First-principles data

compound & functional & net charge on the Rh atom in reactant 1 by Hirshfeld partitioning [e] & bond distance d(Si–H) (reactant 2, reacting bond) [Å] & Mayer bond index for the Si-H bond that reacts in the second reactant & charge on the silicon centre in the second reactant by Hirshfeld partitioning [e] \\
\hline
the gas-phase oxidative addition Rh(C2H4)Cp + SiHCl3 → RhH(SiCl3)(C2H4)Cp & ωB97X-D3(BJ) & 0.31 & 1.47 & 0.94 & 0.35 \\